Computed values

Q: What does r2SCAN give for an O atom (bonded to 3 Ga at 1.88 to 1.91 Å) in InGaZnO4 (amorphous, quench rate = 270 K/ps) (sample 2, generated by quenching, no defect introduced) (remark: such values missed their lab check; a learned potential made the glass)?
A: The NQCC C_Q for ¹⁷O is 5.25 MHz and the electric field gradient asymmetry parameter is 0.46.